Computed values

Within LDA, Hf₂PTe₂ (C2/m) is found to have a density of states within about 0.4 eV of the Fermi energy of 0.336 states/eV per atom.

CaZnGe (Cmcm) was studied in LDA, where its density of states within about 0.4 eV of the Fermi energy equals 0.209 states/eV per atom.